First-principles data

compound, symmetry, system, method, theoretical band gap E_g [eV]
CaNi4As2, P42/mnm, -, r2SCAN meta-GGA, 0.00
SnLaCa2Si, Cmcm, spin-unpolarized, r2SCAN+rVV10, 0.00
FeCo2O4, Imma, -, HSE06 hybrid DFT, 2.18
okayamalite (Ca2SiB2O7), -, -, HSE06 hybrid DFT, 7.72